formula, case, theory, remark, result
"GaN (wurtzite), Be content 16.7% and Ti content 16.7% of cation sites", "zero stress, single Ga32Be8Ti8N48 SQS, monodomain state", GGA-PBEsol, not checked against measurements, "piezoelectric stress constant e33 1.26 C/m2; piezoelectric stress constant e31 -0.34 C/m2; piezoelectric stress constant e15 -0.15 C/m2; e31,f -0.80 C/m2"
wurtzite Al0.67Sc0.33N with La on 16.7% of the cation sites, "(0001) film at +1% biaxial strain, one quasi-random Al24Sc16La8N48 cell, single domain", r²SCAN+rVV10, not checked against measurements, "piezoelectric stress constant e33 2.28 C/m2; piezoelectric stress constant e31 -0.67 C/m2; piezoelectric stress constant e15 -0.43 C/m2; e31,f -2.04 C/m2"
polar orthorhombic (Pca21) ZrO2, "(001) film at -2% biaxial strain, single domain, axis 1 the long one and 3 along the polarization as counted from fluorite", DFT-LDA, not checked against measurements, piezoelectric stress constant e33 -1.19 C/m2; piezoelectric stress constant e31 -0.64 C/m2; piezoelectric stress constant e32 -1.85 C/m2; piezoelectric stress constant e15 -0.02 C/m2; piezoelectric stress constant e24 0.90 C/m2
"dysprosium-doped Hf0.5Zr0.5O2 in the polar Pca2_1 phase, Dy on 6.25% of cation sites with compensating V_O on 1.56% of O sites", "stress-free, one Hf15Zr15Dy2O63 SQS, monodomain, 1 = long axis, 3 = polarization direction with fluorite as the nonpolar reference", GGA-PBEsol, not checked against measurements, piezoelectric stress constant e33 -1.35 C/m2; piezoelectric stress constant e31 -1.25 C/m2; piezoelectric stress constant e32 -1.50 C/m2; piezoelectric stress constant e15 -0.19 C/m2; piezoelectric stress constant e24 0.69 C/m2